Computed values

When the reaction Mo(PhEt)2* → Mo(cyclo[C(CHCH3)CHCHCHCHCH])(PhEt)* + H* on Mo(110) precovered with 9.1 O per nm² (1.75 nm² cell, PhEt: ethylbenzene) is calculated with RPBE//rev-vdW-DF2 (remark: it binds differently on the clean surface; the clean surface's cell may differ in width), the energy of the transition state less that on the clean surface, both relative to the gas is 1.16 eV.